DFT (r2SCAN) run on cubic Cr3CoNiSiC [F-43m], (100) facet finished: electron work function = 3.81 eV
DFT (r2SCAN) run on monoclinic Nb6Mn6ZnGaSi4 [C2/m], (010) facet finished: electron work function = 3.85 eV